Simulation summary

| crystal | space group | case | functional | remark | result |
|---|---|---|---|---|---|
| GaN (gallium nitride) | - | pair made of a F interstitial defect and In replacing Ga, charge 0, spin 1/2, about C1 symmetry, nucleus: Ga with 4 N at 1.93 to 1.99 Å and 1 F at 2.01 Å, 1.99 Å from the atom with the most spin | HSE06 | this charge is never the stable one | CQ(⁶⁹Ga) -17.0 MHz; asymmetry parameter of the electric-field-gradient (EFG) tensor 0.77; site spin magnetisation (Voronoi-cell integration) -0.008 electrons; s contribution to the site's PAW-sphere spin magnetisation -0.003 electrons; p contribution to the site's PAW-sphere spin magnetisation -0.008 electrons; Nd↑ − Nd↓ in the atom's PAW sphere 0.001 electrons |
| beta-Ga2O3 | C2/m | Li on Ga's site next to a vacancy of O, charge +2, spin 1, on the Ga site with 4 O at a mean 1.84 Å and the O site with 3 Ga at a mean 1.91 Å, about Cs symmetry, nucleus: Ga with 6 O at 1.94 to 2.12 Å, 3.45 Å from the atom with the most spin, mean of 2 alike | HSE06 | - | CQ(⁶⁹Ga) -20.1 MHz; asymmetry parameter of the electric-field-gradient (EFG) tensor 0.24; site spin magnetisation (Voronoi-cell integration) -0.001 electrons; s contribution to the site's PAW-sphere spin magnetisation -0.001 electrons; p contribution to the site's PAW-sphere spin magnetisation -0.001 electrons |
| InGaZnO4 (IGZO) | P2/m, no. 10 | W replacing Ga, Ga and Zn ordered in rows, charge +2, spin 1/2, about Cs symmetry, nucleus: Ga with 5 O at 1.85 to 2.14 Å, 3.4 Å from the atom with the most spin, mean of 2 alike | r²SCAN on HSE06 geometries | sensitive to the k-mesh | CQ(⁶⁹Ga) 26.2 MHz; site spin magnetisation (Voronoi-cell integration) 0.002 electrons |